NaAsP2O7 (#1), gap: HSE06, wavelength: 589, thickness: 500; an independent-particle absorption spectrum (r²SCAN, shifted to HSE06's gap); theoretical height of the onset of absorption above the band gap: 0.10 eV; refractive index at 589 nm: 1.74; birefringence at 589 nm: 0.043
Ca2GaON (#129); DFT-r2SCAN; formation energy: -1.79 eV/atom
(310) cadmium diphosphide surface (#98); DFT-r2SCAN; surface energy: 0.84 J/m2
La3BiO7 (#63); Boltzmann equation in r²SCAN; share of the lattice thermal conductivity that is tunnelling between modes at 300 K by the Boltzmann equation in r2SCAN: 15.00 %; ratio of the best direction's lattice thermal conductivity to the worst's at 300 K by the Boltzmann equation in r2SCAN: 1.69; lattice thermal conductivity in r2SCAN at 300 K in the worst direction: 2.40 W/(m K); mean width of the phonons, as a share of their frequency, at 300 K by the Boltzmann equation in r2SCAN: 4.50 %; mean lattice thermal conductivity at 300 K by the Boltzmann equation in r2SCAN: 3.19 W/(m K)
(111) TcRuB4 surface (#59); DFT-r2SCAN; surface energy: 3.13 J/m2
BeSn3RuF4 (#215); r²SCAN+rVV10; formation energy: -1.86 eV/atom
Ba4CaTiNb2O12 (#166); DFT-HSE06; theoretical band gap: 3.86 eV
Gd2Fe3Ni7 (R3m); DFT-r2SCAN; net magnetic moment: 0.21 μB/atom
YBiTe3 (#166), temperature: 300; r²SCAN+rVV10; mean lattice thermal conductivity with one isotope of each element at 300 K by the Boltzmann equation in r2SCAN: 1.96 W/(m K); share of the heat-carrying phonons' scattering that is by four-phonon collisions at 300 K by the Boltzmann equation in r2SCAN: 8.8 %; free path beyond which half of the heat is carried at 300 K by the Boltzmann equation in r2SCAN: 28.2 nm
Ge3SiS8 (#111), bands: hse06, direction: fastest, kelvin: 300, field: 100, length: 50, deformation: 0.5; ensemble Monte Carlo (on r²SCAN's valleys corrected by HSE06, with an input set by hand) (remark: with an input chosen by hand); maximum drift velocity of electrons: 1.28 10⁷ cm/s; field at which electrons reach 90% of their maximum velocity: 81 kV/cm; fall of the electrons' velocity between the field of its maximum and twice that field: 8 %; drift velocity of electrons at 100 kV/cm: 1.24 10⁷ cm/s; mean energy of electrons at 100 kV/cm: 0.133 eV; mean velocity of electrons over their first 50 nm at 100 kV/cm: 1.25 10⁷ cm/s
MoRe2B6 (#194); DFT-r2SCAN; depth of absorption at 30.4 nm by TDDFT: 21.4 nm; depth of absorption at 58.4 nm by TDDFT: 5.6 nm; reflectance at 30.4 nm by TDDFT: 0.83 %; reflectance at 58.4 nm by TDDFT: 47.7 %
Sc4GaGe3O4 (#156); DFT-r2SCAN; net magnetic moment: 0.00 μB/atom
Ta2Nb2V7Ge (#164); phonons alone in r²SCAN, at 300 K; mean free path of electrons at 300 K: 1.8 nm
V3BC2 (#63), spin-orbit: if heavy; DFT-r2SCAN; logarithmic mean energy of the phonons that couple in r2SCAN, with any correction for spin-orbit coupling: 35.5 meV; London penetration depth without defects in r2SCAN, with any correction for spin-orbit coupling: 68 nm; coherence length without defects in r2SCAN, with any correction for spin-orbit coupling: 132 nm; spread of the superconducting gap over the Fermi surface in r2SCAN, with any correction for spin-orbit coupling: 150 %; product of λ and the phonons' mean square energy in r2SCAN, with any correction for spin-orbit coupling: 1026 meV²
Be3TeO6 (R-3); DFT-r2SCAN; density: 3.77 g/cm³; energy above competing phases: 258 meV/atom; cohesive energy: 5.03 eV/atom
Cu4CdSn (#187); r²SCAN, from the Fermi surface; mean plasma frequency: 6.60 eV
Tl2LuSc5Te10 (C2/m); DFT-HSE06; theoretical band gap: 1.19 eV
Cs3LiSi4As4Te4 (R3m); DFT-r2SCAN; theoretical band gap: 1.88 eV
Zr8Tc (C2/m), (10-1) surface; DFT-r2SCAN; work function: 3.84 eV
La2TiIr4Si3 (P-4m2); DFT-r2SCAN; volume: 18.0 Å³/atom
(10-10) Mo2CrB6P12 surface (#189), without spin polarization; DFT-r2SCAN (remark: may be polar); surface energy: 1.93 J/m2
ThFe4Sb12 (Im-3), temperature: 300; Boltzmann equation in r²SCAN; mean width of the phonons, as a share of their frequency, at 300 K by the Boltzmann equation in r2SCAN: 1.06 %
SrCaB12O8N8 (Pc); DFT-HSE06; volume: 10.4 Å³/atom
Cs5SnAs3 (#62); r²SCAN+rVV10; bulk modulus: 17 GPa